First-principles data

Crystal	Space group	System	Theory	Remark	Result
tungsten(IV) sulfide	P63/mmc, #194	ε_[1-100] = +1.5%, uniaxial	GFN1-xTB (tight binding)	-	softest optical mode frequency at q = 0 (negative if unstable) 22.43 1/cm
Li2SbNbO6	R-3, #148	-	vdW-DF-C09	-	softest optical mode frequency at q = 0 (negative if unstable) 87.99 1/cm
Tl2CdGeTe4	I-42m	+2% uniaxial strain along [001]	PBEsol	doubtful	softest optical mode frequency at q = 0 (negative if unstable) -45.68 1/cm
PbB2SiO6	R-3, #148	-	MACE-MPA-0 (machine-learned potential)	-	softest optical mode frequency at q = 0 (negative if unstable) 83.24 1/cm
ScNbO4	P-4m2	at 8 GPa	MACE-MPA-0 (machine-learned potential)	-	softest optical mode frequency at q = 0 (negative if unstable) -91.95 1/cm
AlB2-type ZrB2	P6/mmm	-1.2% biaxial strain in the (0001) plane	PET-MAD-S 1.6 (machine-learned potential)	-	softest optical mode frequency at q = 0 (negative if unstable) 429.0 1/cm
Cd2Ge2N3Br3	R3	-	SevenNet-0 (machine-learned potential)	-	softest optical mode frequency at q = 0 (negative if unstable) -25.19 1/cm
PbGe2Si3N8	Pm, #6	-	PBEsol	-	softest optical mode frequency at q = 0 (negative if unstable) 50.55 1/cm; average ε∞ 5.884
FeNbS2Se2	P-6m2, #187	-	rVV10	-	softest optical mode frequency at q = 0 (negative if unstable) 19.34 1/cm
Li2ZrF6	P-31m	-	PBE	-	softest optical mode frequency at q = 0 (negative if unstable) 161.9 1/cm; average ε∞ 2.323; isotropically averaged refractive index n(λ → ∞) 1.524; birefringence n∥ − n⊥ relative to the optic axis 0.012
In2AlN2As	P3m1, #156	-	PET-OMat-S (machine-learned potential)	-	softest optical mode frequency at q = 0 (negative if unstable) 31.91 1/cm
Cu2ScAlO4	P2/m, #10	-	MACE-MPA-0 (machine-learned potential)	-	softest optical mode frequency at q = 0 (negative if unstable) 91.28 1/cm